Simulation summary

formula, case, functional, remark, log10 of the uptake rate on Mo(110) over that on Si3N4 (150 °C), log10 of the uptake rate on Mo(110) over that on Si3N4 (250 °C), log10 of the uptake rate on Mo(110) over that on Si3N4 (350 °C)
"bare Mo(110) vs. amorphous Si3N4 (4.3 nm⁻² NH2, 4.3 nm⁻² NH)", "initial uptake of bis(ethylbenzene)molybdenum after the inhibitor (dimethylamino)trimethylsilane (100 Pa; a layer with a one-molecule gap in each cell wherever it stays), precursor partial pressure 10 Pa", transition-state theory on optB88-vdW//r²SCAN+rVV10 (no better than guessing on published processes), "r2SCAN+rVV10 missed its lab check on sticking probabilities; first steps on ideal surfaces, not a film's selectivity; one patch of a glass that a learned potential made; the slab has a lower form; this approach missed its lab check on selectivity; uptake on Mo(110) may be too high; uptake on Si3N4 is rough", 14.7, 13.2, 12.2